Calculated properties

According to r²SCAN, V3Cu [Cmmm] has a single-crystal elastic constant C11 of 250 GPa, a single-crystal elastic constant C12 of 167 GPa, a single-crystal elastic constant C13 of 142 GPa, a single-crystal elastic constant C22 of 263 GPa, a single-crystal elastic constant C23 of 119 GPa and a single-crystal elastic constant C33 of 297 GPa.

According to r²SCAN, Ga2Ru3Sc [Cmmm, #65] has a ρλ figure of merit along the worst transport axis of 15.0 ×10⁻¹⁶ Ω m² and a spin polarisation of the current of 13 %.

According to r2SCAN+rVV10 shifted to the HSE06 gap, Bi2LaRb3S6 [C2/m, #12] has a direct absorption edge (α = 1 μm⁻¹) of 3.33 eV, a calculated onset energy in excess of the band gap Eg of 0.40 eV, a direct absorption edge (α = 10 μm⁻¹) of 3.40 eV, an α_dir(589 nm) of 0.00 per μm and an ideal PCE at 0.5 μm absorber thickness (direct transitions only) of 2.1 %.

At the r²SCAN level, RuAlF6 [R-3, #148] shows a ruthenium site moment of 0.65 μB.

At the r²SCAN level, the 119Sn Mössbauer spectrum of Sc2CoSn2 [I41/amd] shows a chemical isomer shift of tin relative to SnO2 or CaSnO3 of 1.73 mm/s, a Sn quadrupole splitting of 1.28 mm/s, a principal component of the electric field gradient at the tin site of -15.1 ×10²¹ V/m² and an asymmetry parameter η of the Sn EFG tensor of 0.33.

According to r²SCAN, Hf2ON2 [P1, #1] has a band gap Eg neglecting spin-orbit coupling (r2SCAN) of 2.34 eV.

According to r²SCAN, GaLi4F7 [F-43m, #216] has a dNN(Li–F) of 1.76 Å and a dNN(Ga–F) of 1.91 Å.

According to r²SCAN, Nb2ScMgN4 [P2/m, #10] has an average QTAIM charge of Mg of 1.73 e, an average QTAIM charge of Sc of 1.82 e, an average QTAIM charge of Nb of 2.00 e and an average QTAIM charge of N of -1.89 e.

At the r2SCAN+rVV10 level, C14H26Cl4Hg2N2O4P2S2 [P-1, #2] shows a volume of 11 A^3/atom.

At the r2SCAN+U+rVV10 level, MoSeCl3 [C2/c] shows an average Bader volume of Mo of 13.0 Å3, an average Bader volume of Se of 26.4 Å3 and an average Bader volume of Cl of 28.0 Å3.

According to r²SCAN, FeZr6Se2 [Pnnm, #58] has a magnetization M of 0.0 μB per atom.

At the r²SCAN level, AgMgP [P63/mmc, #194] shows a number of 4d electrons per silver atom in filled states of 9.8, a centroid of the occupied Ag 4d PDOS (EF = 0) of -6.20 eV, a number of 3p electrons per phosphorus atom in filled states of 4.6 and a centroid of the occupied P 3p PDOS (EF = 0) of -3.91 eV.

According to r²SCAN, eta-Zn2Ti4N has a Ti 3d partial density of states at the Fermi level per eV per Ti atom of 1.05, a Zn 3d partial density of states at the Fermi level per eV per Zn atom of 0.026 and a N 2p partial density of states at the Fermi level per eV per N atom of 0.061.

At the r²SCAN level, VB3 [C2/m] shows a ρλ figure of merit along the worst transport axis of 34.2 ×10⁻¹⁶ Ω m².

According to r²SCAN, NiPS [P213, #198] has a Curie temperature of 108 K, a magnetic transition temperature from mean-field theory (MFT) of 144 K, a Weiss temperature of 144 K and an energy width of the spin-wave spectrum of 201 meV.

According to r²SCAN, BiGa3B4O12 [R32, #155] has a volume of 10 A^3/atom.

According to r²SCAN, BiSnSc4N [Cmcm, #63] (remark: metallic, and in good metals electrons carry most of the heat) has a Pugh's ductility index (B/G) of 1.89, a longitudinal sound velocity vL of 4.96 km s⁻¹, a transverse sound velocity of 2.77 km s⁻¹, an average elastic wave velocity vm of 3.08 km s⁻¹, a T_Debye of 334 K and a κ_min of 0.77 W/mK.

At the r²SCAN level, Fe8As [I4/mmm] shows an interband contribution to ε2 at 0.5 eV of 89, an interband contribution to ε2 at 0.75 eV of 61, an interband contribution to ε2 at 1 eV of 42, an interband contribution to ε2 at 1.25 eV of 33, an interband contribution to ε2 at 1.5 eV of 26 and an interband contribution to ε2 at 2 eV of 21.

At the r²SCAN level, RuV3 [Cmcm, #63] shows a lightness (L*) of 83, a CIE a* of 2, a yellowness (b*) of 3 and a chroma in the CIE L*a*b* colour space of 3.

According to r²SCAN, AuPd2Sr8 [C2/m, #12] has an average Bader volume of Sr of 34.5 Å3, an average Bader volume of Pd of 59.5 Å3 and an average Bader volume of Au of 64.2 Å3.

According to r²SCAN, Ru2BaSi2 [I4/mmm, #139] has an interband contribution to ε2 at 0.5 eV of 28, an interband contribution to ε2 at 0.75 eV of 19, an interband contribution to ε2 at 1 eV of 14, an interband contribution to ε2 at 1.25 eV of 9.4, an interband contribution to ε2 at 1.5 eV of 11 and an interband contribution to ε2 at 2 eV of 13.

At the r2SCAN+SOC level, orthorhombic-I zirconium(IV) oxide [Pbca, #61] shows a valence-band spin splitting of 0.00 meV, an α (VB spin splitting) of 0.00 eV Å, a conduction-band spin splitting Δc of 0.00 meV and a k-linear conduction-band spin-splitting coefficient of 0.00 eV Å.

According to r2SCAN+rVV10, Bi5Zn2Ca5 [C2/m, #12] has a lightness (L*) of 75, a CIE a* of 0.00, a yellowness (b*) of -2 and a chroma in the CIE L*a*b* colour space of 2.

At the r²SCAN level, Sn2Ni4La [I4/mcm, #140] shows a magnitude of e²qQ/h at the Ni site of 7.46 MHz, a highest zero-field quadrupole resonance frequency of the Ni nuclei of 3.73 MHz, a principal component of the electric field gradient at the tin site of 8.42 ×10²¹ V/m² and an asymmetry parameter η of the Sn EFG tensor of 0.20.